Calculations on the reaction Si(CH3)2(OC(CF3)(CHC(CF3)(O)))* → Si(CH3)(OC(CF3)(CHC(CF3)(O)))* + CH3* on Ru(0001) with harmonic transition-state theory on optB88-vdW//rev-vdW-DF2 (remark: the same calculation in rev-vdW-DF2 missed its lab check on barriers) yield a log10 k$_{fwd}$ (s⁻¹) at 200 °C of 9.6, a log10 k$_{fwd}$ (s⁻¹) at 300 °C of 10.2, a log10 k$_{fwd}$ (s⁻¹) at 400 °C of 10.6 and a log10 of the backward rate constant in site⁻¹ s⁻¹ at 300 °C and unit coverages of 6.3. Calculations on the reaction H2O* + O* → 2 OH* on Mo/Si-terminated tetragonal MoSi2(110) with harmonic transition-state theory on rev-vdW-DF2 (remark: this method missed its lab check on barriers; a lower minimum lies just before the saddle) yield a log10 of the forward rate coefficient in s⁻¹ per surface site at 200 °C, for unit coverages of the reactants of 9.8, a log10 of the forward rate coefficient in s⁻¹ per surface site at 300 °C, for unit coverages of the reactants of 10.1 and a log10 of the forward rate coefficient in s⁻¹ per surface site at 400 °C, for unit coverages of the reactants of 10.3. Calculations on the surface reaction CH$_{3}$CH$_{2}$OH(ads) + Cl(ads) → CH$_{3}$CH$_{2}$O(ads) + HCl(ads) on Mo(110) with harmonic transition-state theory on rev-vdW-DF2 (remark: this method missed its lab check on barriers) yield a log10 of the forward rate coefficient in s⁻¹ per surface site at 200 °C, for unit coverages of the reactants of 0.9, a log10 of the forward rate coefficient in s⁻¹ per surface site at 300 °C, for unit coverages of the reactants of 3.1, a log10 of the forward rate coefficient in s⁻¹ per surface site at 400 °C, for unit coverages of the reactants of 4.6 and a log10 of the backward rate constant in site⁻¹ s⁻¹ at 300 °C and unit coverages of 8.6. With harmonic transition-state theory on r2SCAN+rVV10//rev-vdW-DF2, we obtain for H loss from adsorbed Mo(NH$_{2}$)F to give Mo(NH)F* and H* on β-Mo$_{2}$N(001) with Mo/N termination (remark: the same calculation in rev-vdW-DF2 missed its lab check on barriers; the program warned about an electronic state) a log10 k$_{fwd}$ (s⁻¹) at 200 °C of 3.0, a log10 k$_{fwd}$ (s⁻¹) at 300 °C of 4.8, a log10 k$_{fwd}$ (s⁻¹) at 400 °C of 6.1 and a log10 of the backward rate constant in site⁻¹ s⁻¹ at 300 °C and unit coverages of 1.1. With harmonic transition-state theory on rev-vdW-DF2, we obtain for IrH(PF$_{3}$)$_{3}$(ads) → IrH(PF$_{3}$)$_{2}$(ads) + PF$_{3}$(ads) on Ir(111) (remark: this method missed its lab check on barriers; the saddle is mainly another motion than the bond's breaking) a log10 k$_{fwd}$ (s⁻¹) at 200 °C of 11.9, a log10 k$_{fwd}$ (s⁻¹) at 300 °C of 11.9, a log10 k$_{fwd}$ (s⁻¹) at 400 °C of 12.0 and a log10 of the backward rate constant in site⁻¹ s⁻¹ at 300 °C and unit coverages of 6.6. Calculations on the reaction TiBr4* + Al* → TiBr3* + AlBr* on Al-terminated γ-TiAl(110) with harmonic transition-state theory on optB88-vdW//rev-vdW-DF2 (remark: the same calculation in rev-vdW-DF2 missed its lab check on barriers) yield a log10 of the forward rate coefficient in s⁻¹ per surface site at 200 °C, for unit coverages of the reactants of 11.4, a log10 of the forward rate coefficient in s⁻¹ per surface site at 300 °C, for unit coverages of the reactants of 11.6, a log10 of the forward rate coefficient in s⁻¹ per surface site at 400 °C, for unit coverages of the reactants of 11.7 and a log10 of the backward rate constant in site⁻¹ s⁻¹ at 300 °C and unit coverages of 6.5. Calculations on bond scission in SiIN(C(CH$_{3}$)(NCH(CH$_{3}$)$_{2}$))(CH(CH$_{3}$)$_{2}$)* giving iPr-amd* + SiI* on CoSi(100) with mixed Co/Si termination (iPr-amd: N,N'-diisopropylacetamidinate) with harmonic transition-state theory on r2SCAN+rVV10//rev-vdW-DF2 (remark: the same calculation in rev-vdW-DF2 missed its lab check on barriers; no saddle, as the path falls straight to the products; the slab's lower magnetic state isn't used) yield a log10 k$_{fwd}$ (s⁻¹) at 200 °C of 11.0, a log10 k$_{fwd}$ (s⁻¹) at 300 °C of 11.3, a log10 k$_{fwd}$ (s⁻¹) at 400 °C of 11.5 and a log10 of the backward rate constant in site⁻¹ s⁻¹ at 300 °C and unit coverages of 6.7. Calculations on the reaction AlH2(acac)* → AlH(acac)* + H* on Cu(111) (acac: acetylacetonate) with harmonic transition-state theory on optB88-vdW//rev-vdW-DF2 (remark: the same calculation in rev-vdW-DF2 missed its lab check on barriers; the saddle is mainly another motion than the bond's breaking; further bonds break past the saddle) yield a log10 k$_{fwd}$ (s⁻¹) at 200 °C of 11.5, a log10 k$_{fwd}$ (s⁻¹) at 300 °C of 11.9, a log10 k$_{fwd}$ (s⁻¹) at 400 °C of 12.2, a log10 of the backward rate constant in site⁻¹ s⁻¹ at 300 °C and unit coverages of 9.6 and a base-10 logarithm of the reactive sticking coefficient at 300 °C of 0.0.